First-principles data

Calculations on atomic Ru adsorbed on Ru(0001) precovered with 1.9 C6H6 per nm² (1.59 nm² surface supercell) with RPBE//rev-vdW-DF2 (remark: the same calculation in rev-vdW-DF2 missed its lab check on clean surfaces; the clean surface's cell may differ in width) yield a change in adsorbate binding energy from the clean surface (positive = weakened, negative = strengthened) of 0.58 eV.

Calculations on adsorbed MoO₂I on Mo(110) with preadsorbed C at 8.9 atoms/nm² (1.12 nm² surface supercell) with optB88-vdW//rev-vdW-DF2 (remark: the same calculation in rev-vdW-DF2 missed its lab check on clean surfaces; the surface itself rearranges; the layer rearranges into a higher form than its reference, and a lower one may exist; a bond is so stretched that an adsorbate may be little more than its pieces; an adsorbed state may be short-lived; the layer has a lower arrangement that the search missed; may include a further rebuilding of the surface) yield a change in adsorbate binding energy from the clean surface (positive = weakened, negative = strengthened) of -0.03 eV.

Calculations on Rh(cod)Cp adsorbed on Rh(111) precovered with 5.7 NH per nm² (1.57 nm² cell, cod: 1,5-cyclooctadiene) with optB88-vdW//rev-vdW-DF2 (remark: the same calculation in rev-vdW-DF2 missed its lab check on clean surfaces; it binds differently on the clean surface) yield a change in adsorbate binding energy from the clean surface (positive = weakened, negative = strengthened) of 0.26 eV.

With r2SCAN+rVV10//rev-vdW-DF2, we obtain for atomic O adsorbed on Ir(111) precovered with 1.9 (MeCp) per nm² (1.61 nm² surface supercell) (remark: the same calculation in rev-vdW-DF2 missed its lab check on clean surfaces; the clean surface's cell may differ in width) a change in adsorbate binding energy from the clean surface (positive = weakened, negative = strengthened) of -0.06 eV.